DFT results

Si0.5Ge0.5(100)-p(2×2) (clean, asymmetric-dimer model), Ru atom (bonded to 8 C, and to Si and Ge of the surface) of intact adsorbed RuCp2, adsorbed at an areal density of 0.82/nm² by r2SCAN+rVV10 (remark: one random arrangement of the alloy; partly dissociated, with a bond stretched by over 18%) => shortest bond length Ru-C 2.11 Å, longest bond length Ru-C 2.28 Å, bond length Ru-Si (to the surface) 2.50 Å, bond length Ru-Ge (to the surface) 2.57 Å, height above the adsorbate-free surface's top heavy atom 1.6 Å
Pt(111)-(2×2) with 0.25 ML of O in fcc sites, Ru atom (in C10H9Ru; bonded to 10 C, and to Pt of the surface) of the adsorbed product of the step RuCp2 → C10H9Ru* + H* (RuCp2 dissociates at a C-H bond of a ring), adsorbed at an areal density of 0.94/nm² by r2SCAN+rVV10 (remark: the program warned about the relaxation's electronic state; the product may have lower forms) => shortest bond length Ru-C 2.15 Å, longest bond length Ru-C 2.33 Å, bond length Ru-Pt (to the surface) 2.94 Å, height above the adsorbate-free surface's top heavy atom 2.1 Å